A Fe-on-Zr substitution (FeZr) in monoclinic zirconium oxide [No. 14] (charge -1, spin 5/2, about C1 symmetry, nucleus: Zr with 7 O at 2.03 to 2.31 Å, 3.83 Å from the atom with the most spin) was studied in PBEsol on HSE06 geometries (remark: hardly checked against measurements for such a metal; the isotropic part lacks core polarization), where its Zr-91 spin-dipolar hyperfine constant A_dip (A∥ = A_iso + 2A_dip) equals -0.52 MHz.